Formula	Symmetry	System	Theory	Remark	Result
aqueous cleavage of the Si-O bond of Si(SiH3)3-OH (a cluster model of silicon) by acid hydrolysis with H3O⁺	-	microsolvated by 3 extra waters, 1 mol/L etchant, associative route	ωB97M-V/SMD//B3LYP-D4	this method missed its lab check; no saddle was found, so a constrained structure stands in for it; probably too high, as the hydronium must stay beside the bond	ΔG of TS2 vs. separated reactants (Si–O cleavage, 25 °C) 70.3 kJ mol⁻¹
beta-gallium oxide	-	point defect Li_{Ga}, charge -1, spin 1/2, on the Ga site with 4 O at a mean 1.84 Å, about Cs symmetry, nucleus: Ga with 6 O at 1.84 to 2.13 Å, 4.3 Å from the atom with the most spin, mean of 2 alike	hybrid DFT (HSE06)	-	CQ(⁶⁹Ga) -25.8 MHz; asymmetry parameter of the electric-field-gradient (EFG) tensor 0.59; Voronoi spin population of the atom 0.000 electrons
Al(CH3)2* on Al-terminated RuAl(100) at a preadsorbed Cp coverage of 3.1 nm⁻²	-	1.61 nm² surface supercell	rev-vdW-DF2	this method missed its lab check on clean surfaces; an adsorbed state may be short-lived	ΔEf (vs. Al(s), CH4(g), H2(g)) 1.04 eV
BPSG with an atomic ratio B:P:Si = 3:2:14 (modeled as Si28B6P4O75)	-	reaction Si-O + CH3OH → Si-OCH3 + H-O of one molecule with one Si-O bond, r(Si–O) = 1.63 Å, θ(Si–O–P) = 151°, one bond selected for low ETS, attacked Si CN = 4 (O), leaving O CN = 1 (P) + 1 (Si)	r2SCAN+rVV10	this method missed its lab check on reaction energies; the glass is a bond-switching model	Gibbs free energy of reaction at 25 °C with each gas at 1 bar -0.01 eV; Gibbs free energy of reaction at 400 °C with each gas at 1 bar 0.67 eV; Gibbs free energy of reaction at 900 °C with each gas at 1 bar 1.52 eV
amorphous Ga-Zn oxide (Ga:Zn = 5:1)	-	Ga atom (bonded to 4 O; 2.64 Å from the defect) at interstitial H (charge -1; as a hydroxyl; nearest metals Ga at 2.4 Å, Ga at 2.6 Å, Zn at 2.7 Å, Ga at 3.0 Å and Ga at 3.2 Å)	LAK on r2SCAN geometries	such values missed their lab check; a learned potential made the glass; metals trap two of the electrons; includes a lasting rearrangement of the glass; the sign means little, as η is near 1	gallium-71 quadrupolar coupling C_Q -13.0 MHz
reaction 2 Ni(acac)2(g) + 13/2 [AlH(CH3)2]2(g) → Ni2Al3(s) + 4 Al(acac)(CH3)2(g) + 6 Al(CH3)3(g) + 13/2 H2(g)	-	acac: acetylacetonate	r2SCAN+rVV10//rev-vdW-DF2	this method missed its lab check, putting depositions too far uphill	ΔE_rxn (electronic) -7.52 eV; Gibbs free energy of reaction at 200 °C and 1 bar partial pressure of each gas -13.14 eV; Gibbs free energy of reaction at 300 °C and 1 bar partial pressure of each gas -14.21 eV; Gibbs free energy of reaction at 400 °C and 1 bar partial pressure of each gas -15.30 eV
OH on 4H-polytype SiC(000-1) whose top C atoms each carry one H	-	non-dissociative adsorption, θ = 1.02 nm⁻²	RPBE-D3//r2SCAN+rVV10	not checked against measurements; a bond of the surface opens	adsorption energy, negative when adsorption is favourable -1.45 eV
α-cristobalite SiO2(101) surface with 4.9 single silanol groups per nm²	-	band of the bend of OH bonded to Ru and Si (one mode per cell) at the reacting site before the step O-Ru(EtCp)* + N2H4 → O-Ru(NHNH2)* + EtCpH (earlier: Ru(EtCp)(dmpd) binds at O-H and loses dmpd as Hdmpd; dmpd = 2,4-dimethylpentadienyl), 1.6 nm² supercell	rev-vdW-DF2	not checked against measurements	surface-normal component of the infrared intensity per cell 0.4 km/mol
NH2/NH-terminated amorphous Si3N4 (4.3 NH2/nm², 4.3 NH/nm²)	-	band of the scissor of NH2 bonded to Si (3 modes per cell) at the reacting site before the step N-H* + Hf(NMe2)4 → N-Hf(NMe2)3* + HNMe2, 1.2 nm² supercell	r2SCAN+rVV10	not checked against measurements; one small patch, and a learned potential made the glass	surface-normal component of the infrared intensity per cell 71 km/mol
4H-SiC slab with SiO2-covered polar surfaces	-	added N atom (bonded to 3 C at 1.57 to 1.58 Å; 1.1 Å into the 4H-SiC from the interface at the Si face (0001) of 4H-SiC) at a Si dangling bond (backed by three C) with N in place of the Si (charge 0; 1.1 Å into the 4H-SiC from the interface at the Si face (0001) of 4H-SiC) in a stack	hybrid DFT (HSE06)	one small model of the interface	net charge on N from ground-state IAO population analysis -0.27 e
silicon (Si)	-	point defect Mg_{i}, charge +1, spin 1/2, about Td symmetry, nucleus: Si with 4 Si at 2.34 to 2.44 Å and 1 Mg at 2.50 Å, 2.5 Å from the atom with the most spin, mean of 4 alike	r2SCAN on HSE06 geometries	probably depends on the cell's size; sensitive to the k-mesh; the isotropic part lacks core polarization	isotropic part of the ²⁹Si hyperfine tensor -27.6 MHz; A_dip(²⁹Si) (A∥ = A_iso + 2A_dip) 0.44 MHz
amorphous In-Zn oxide (In:Zn = 1:3)	-	Zn atom (neighbours O at 1.95, 1.97 and 1.97 Å; H at 1.70 Å; nearest metal Zn at 2.66 Å; 1.7 Å from the defect) at an O vacancy with one H 2.4 Å away (charge -1; as H on metal; the missing O was bonded to 1 In and 3 Zn; the metals nearest to the vacant site are In at 1.7 Å, Zn at 1.8 Å, Zn at 2.0 Å, Zn at 2.3 Å and In at 3.3 Å)	HSE06 ΔSCF on r2SCAN geometries	not checked against measurements; a learned potential made the glass; it may ionize in a larger cell; metals trap two of the electrons, and in HSE06 such forms are almost never as stable as charge +1; without the cell's charged background, about 0.2 eV higher per unit of positive charge	Zn 2p XPS binding energy shift vs. the mean over Zn atoms in the defect-free film -0.38 eV
amorphous InGaZnO_x (In/Ga/Zn molar ratio 10/1/1)	-	In atom (bonded to 6 O; 3.49 Å from the defect) at interstitial H (charge -1; as a hydroxyl; nearest metals Ga at 2.5 Å, In at 2.7 Å, In at 2.9 Å, In at 2.9 Å and In at 2.9 Å)	DFT (r2SCAN)	such values missed their lab check, which had only other elements; a learned potential made the glass; metals trap two of the electrons, and in HSE06 such forms are almost never as stable as charge +1	¹¹⁵In quadrupolar coupling constant C_Q 236 MHz; EFG tensor asymmetry 0.48
CH3N* → CH3* + N* on Pt(111)	-	-	harmonic transition-state theory on r2SCAN+rVV10//rev-vdW-DF2	the same calculation in rev-vdW-DF2 missed its lab check on barriers	200 °C forward rate constant, log10(k/s⁻¹) -5.0; 300 °C forward rate constant, log10(k/s⁻¹) -1.8; 400 °C forward rate constant, log10(k/s⁻¹) 0.5; log10 kb (s⁻¹ per site, unit coverages) at 300 °C -0.6
Si vacancy with added 4 H near the interface of HfO2 on Si(001)	-	d = 3.1 Å into Si, interface 1: upper Si(001)/HfO2	hybrid DFT (HSE06)	one site in one model; its depth differs with its charge; this method missed its lab check	Fermi energy relative to the Si VBM at which charge states +2 and +1 are equally stable 0.25 eV; Fermi energy relative to the Si VBM at which charge states +1 and 0 are equally stable 0.50 eV
hexagonal rhenium (Re)	P6_3/mmc, hexagonal	freestanding 1.91-nm-thick (10-10)-oriented thin film, 16 atomic planes, top and bottom Re-terminated and truncated 0.80 Å above the next plane, [0001] transport at 300 K	PBEsol on rescaled r2SCAN geometries	not checked against measurements	ballistic electrical conductance per unit transverse length 26.4 G₀/nm; Sharvin conductance per unit area 1.07 ×10¹⁵ S/m²; ratio of ballistic conductance per cross-sectional area to that of the bulk 0.700; fraction of bulk conductivity at the same constant scattering time 0.484
vacancy-compensated Gd-doped ZrO2 (monoclinic, P21/c) with 12.5% Gd on cation sites and 3.12% vacancies on O sites	-	εxx = εyy = +2% referred to the polar phase's (001) plane, this phase's own lowest-energy orientation, one SQS realization, Zr28Gd4O62	r2SCAN+rVV10	not checked against measurements; a more distorted form of the stress-free polar phase is lower	energy relative to the polar o-phase (Pca2_1) film -54.3 meV per formula unit
germanium (Ge)	-	point defect Pt_{Ge}, ground-state configuration in each charge state	hybrid DFT (HSE06)	-	lowest principal value of the elastic dipole tensor for q = +1, EF = E_VBM (positive = expansive) -3.1 eV; intermediate principal double-force moment of the defect (elastic dipole, positive = expansive), charge +1, Fermi level at the top of the valence band -2.5 eV; P_max(q = +1, EF = E_VBM), largest eigenvalue of the elastic dipole tensor (positive = expansion) 4.5 eV
P63mc GaN containing 1.2×10²¹ cm⁻³ of Hg_Ga substitutional defects (2.78% of Ga sites)	-	periodic dopants in the neutral charge state, lattice vectors of the r2SCAN-relaxed undoped host, spin-orbit effects omitted	LAK on r2SCAN geometries	not checked against measurements; its carriers are neither clearly free nor bound	doped-to-pristine valence band velocity ratio with band folding removed, at the level reached by one hole per dopant 0.89; Bloch character retained by the unfolded valence band at the energy to which one hole per dopant would empty it 58 %; Hg share of the valence band at the Fermi level for one hole per dopant 5.3 %; original-atom share of the valence band before doping at the one-hole-per-dopant level 0.7 %
reaction Cu(P(CH3)3)(Cp)* → Cu(P(CH3)3)* + (Cp)* on Al-terminated θ-CuAl2(001) precovered with 6.0 C2H5 per nm²	-	1.83 nm² surface supercell	RPBE//rev-vdW-DF2	the surface itself rearranges; it may split as it lands; the saddle has no imaginary mode on a rigid slab; the layer rearranges into a higher form than its reference, and a lower one may exist; the search may have missed a lower arrangement of the layer; getting through the layer probably has a higher barrier; the reactant is unbound in this method, so this means little	reaction barrier measured from the adsorbed reactant 4.36 eV
GaAlAs2 (P-4m2) with C on 6.25% of the As sites (1.4×10²¹ cm⁻³)	-	ordered alloy, periodic array of neutral dopants, at the undoped r2SCAN lattice, no spin-orbit coupling	DFT (r2SCAN)	not checked against measurements	Ec(Γ) − E_CBM in the undoped host 0.074 eV; Δ(EΓ − Ec) of the Γ conduction valley on doping -0.115 eV; energy of the conduction valley at 0.94 along Γ→M above the CBM, undoped host 0.303 eV; change on doping in the energy of the conduction valley at 0.94 of the way from Γ to M relative to the band edge 0.048 eV
amorphous Ga-Zn oxide (Ga:Zn = 1:1)	-	Zn atom (bonded to 4 O; to 5 O without the defect; 3.76 Å from the defect) at interstitial H (charge -1; as H on metal; nearest metals Ga at 1.5 Å, Zn at 2.1 Å, Ga at 2.7 Å, Zn at 2.9 Å and Ga at 3.1 Å)	DFT (r2SCAN)	such values missed their lab check; a learned potential made the glass; usually not the lowest form at this charge; includes a lasting rearrangement of the glass	C_Q(⁶⁷Zn) 43.4 MHz; EFG tensor asymmetry 0.59
second transition state in the aqueous cleavage of the Si-Si bond of SiH2-SiH2 in the ring SiH2(SiH2)4 (a cluster model of amorphous silicon) by water	-	3 further explicit waters, in pure water, direct path with no adduct; at this point: 2 H transfers	ωB97M-V/SMD//B3LYP-D4	-	IAO charge on the central Si atom 0.84 e; IAO charge q(Si) of the leaving atom -0.12 e
amorphous In-Ga-Zn oxide (In:Ga:Zn = 2:1:3)	-	O atom (bonded to 2 In and 2 Zn; 2.97 Å from the defect) at an O vacancy holding one H (charge +1; as H on metal; the missing O was bonded to 4 In; nearest metals In at 2.1 Å, In at 2.2 Å, In at 2.4 Å, In at 2.7 Å and Zn at 3.0 Å)	DFT (r2SCAN)	not checked against measurements; a learned potential made the glass; without the cell's charged background, about 0.2 eV higher per unit of positive charge; with the core hole its sign may differ	initial-state O 1s core-level shift (CLS) from the mean O binding energy in the defect-free film 0.17 eV; initial-state oxygen 1s core-electron binding energy minus that of the same atom without the defect 0.12 eV